First-principles data

cubic NbNi₂Ga intermetallic (Fm3̄m) (on the lattice of VNi2Ga) was studied in N12, where its theoretical bandgap equals 0.00 eV. When unstrained NbNi2Ga (Heusler, Fm-3m) is measured, the band gap is 0 eV (a metal, no gap).

Within r²SCAN, monoclinic MgB₂SeS₃ (Cm) (+2.25% biaxial strain in the (100) plane, other dimensions held) is found to have a strain energy of 7.145 meV atom⁻¹ and an average in-plane stress (tensile positive) of 2.689 GPa.

cubic TiTaCr₄ intermetallic (F4̄3m) (-2% biaxial strain in the (110) plane) was studied in MACE-MPA-0 (machine-learned potential), where its softest optical mode frequency at q = 0 (negative if unstable) equals 125.5 1/cm.

rhombohedral ordered Ga₀.₅In₀.₅As (R3̄m) was studied in LDA, where its softest optical mode frequency at q = 0 (negative if unstable) equals 83.97 1/cm.

Within rVV10, monoclinic Mg₂CuI₆ (magnesium copper iodide) (C2/m) is found to have a V/N of 33.1 Å³/atom.

Within LDA, BiSb3S4TeSe (Cm) (remark: doubtful: it includes the strain energy of another functional's geometry) is found to have an alloy formation enthalpy from the Cm parent compounds BiSb₃S₄Te₂ and BiSb₃S₄Se₂ of 2.034 meV atom⁻¹.

orthorhombic LaAlTa₂O₈ (lanthanum aluminum tantalum oxide) (Imm2) was studied in r²SCAN, where its direction-averaged hole mass m_h (harmonic mean) equals 1.277 m_e.

monoclinic CsAgC₂ (cesium silver carbide) (C2/m) was studied in HSE06+BSE, where its binding energy of the first direct exciton equals 0.863 eV.

trigonal BaCa₂Mg₆Sb₆ (barium calcium magnesium antimonide) (P3̄1m) was studied in GGA-PBEsol, where its κ_l,avg (300 K) equals 3.546 W m-1 K-1, its in-plane (⊥ c) lattice thermal conductivity at room temperature equals 3.605 W m-1 K-1, its κ_L,c(300 K) equals 3.428 W m-1 K-1 and its κ_l,avg (300 K, no isotope scattering) equals 3.577 W m-1 K-1.

tetragonal TiMo₇ intermetallic (P4/mmm) (-1% biaxial strain in the (001) plane) was studied in PET-OMat-S (machine-learned potential), where its strain energy equals 4.339 meV atom⁻¹ and its average in-plane stress (tensile positive) equals -4.474 GPa.

Within PET-MAD-S 1.6 (machine-learned potential), monoclinic ordered In₀.₇₅Al₀.₂₅Bi (Pm) is found to have a V/N of 36.8 Å³/atom.

tetragonal Rh₃Sn intermetallic (I4/mmm) (-1% biaxial strain in the (100) plane) was studied in SevenNet-l3i5 (machine-learned potential) (remark: without LO-TO splitting), where its highest Γ-point phonon frequency equals 186 1/cm.